Compound  Symmetry  Theory  Volume [Å³/atom]
Zn$_2$Hg$_2$CdS$_5$  R3m  DFT-PBEsol  22.7